First-principles data

ScHfSb in P4/nmm, (101) surface, ending in Sb over Hf by DFT (r2SCAN) → γ_surf 1.58 J m⁻²
(010) Bi1 La3 Se6 surface in Cmc21, top layer Bi, then 3 Se and 3 La by r²SCAN+rVV10 → γ_surf 0.70 J m⁻²
(0001) B1 Si3 Tb5 surface in P63/mcm, top layer half a layer of Tb2B, then Tb3Si3 by DFT (r2SCAN) → γ_surf 1.03 J m⁻²
C12H8Cl2N4Ni in P21/c, (001) surface, ending in N over C by r²SCAN+rVV10 → γ_surf 0.17 J m⁻²
(110) Bi2 O5 Ti1 surface in Cmc21, top layer Bi, then O by DFT (r2SCAN) → γ_surf 0.73 J m⁻²
(001) Al4 Tb1 surface in Imma, top layer 2 Al, then TbAl by DFT (r2SCAN) → γ_surf 1.32 J m⁻²
(110) C4 Fe1 Ho2 surface in Ibam, top layer Ho, then C by DFT (r2SCAN) → γ_surf 2.23 J m⁻²
(101) barium hydroxide bromide surface in Pnma, top layer Br, then H by DFT (r2SCAN) → γ_surf 0.24 J m⁻²
(10-1) Sb5 Sc6 Se1 surface in C2/m, top layer Sb5 Sc6 Se1, then Sb5 Sc6 Se1 by DFT (r2SCAN) → γ_surf 0.54 J m⁻²
PrSc3(BO3)4 in C2/c, (10-2) surface, ending in half a plane of B4O12 over PrSc3 by DFT (r2SCAN) → γ_surf 1.38 J m⁻²
(11-20) Co1 O6 Ru1 Sr1 surface in P312, top layer half a layer of O, then half a layer of O and O by r²SCAN+U → γ_surf 0.95 J m⁻²
(10-10) osmium surface in P63/mmc, top layer Os, then Os by DFT (r2SCAN) → γ_surf 3.70 J m⁻²
(10-10) trithallium phosphate surface in P63, top layer Tl, then O by DFT (r2SCAN) → γ_surf 0.16 J m⁻²
(111) B2 Fe5 surface in Cmmm, top layer B, then Fe by DFT (r2SCAN) → γ_surf 2.54 J m⁻²
(110) Mg1 O1 Sc1 Y2 surface in P4/mmm, top layer half a layer of Y, then ScMgO by DFT (r2SCAN) → γ_surf 1.35 J m⁻²
Zr2N2S in P63/mmc, (10-12) surface, ending in Zr over N by DFT (r2SCAN) → γ_surf 1.74 J m⁻²
Ca2V2O7(O2) in C2/c, (110) surface, ending in 2 O over CaO2 by DFT (r2SCAN) → γ_surf 0.51 J m⁻²
(010) Tutton salt Cs2Mn(SO4)2·6H2O surface, top layer O, then OH by r²SCAN+U → γ_surf 0.31 J m⁻²
(010) La3 O3 Sn1 surface in C2/m, top layer La3 O3 Sn1, then La3 O3 Sn1 by DFT (r2SCAN) → γ_surf 0.87 J m⁻²
Zr2N2Se in P63/mmc, (10-12) surface, ending in Zr over N by DFT (r2SCAN) → γ_surf 1.55 J m⁻²
(10-110) Se2 Te1 surface in R-3m, top layer Se, then Te by r²SCAN+rVV10 → γ_surf 0.30 J m⁻²
LaSc3(BO3)4 in C2/c, (11-1) surface, ending in O over 2 O by DFT (r2SCAN) → γ_surf 0.88 J m⁻²
(001) Br1 Dy1 S1 surface in Pmmn, top layer Br, then Dy by r²SCAN+rVV10 → γ_surf 0.11 J m⁻²
BaAg2CuV2O8 in P-1, (010) surface, ending in O over O, Ag and AgVO by DFT (r2SCAN) → γ_surf 0.47 J m⁻²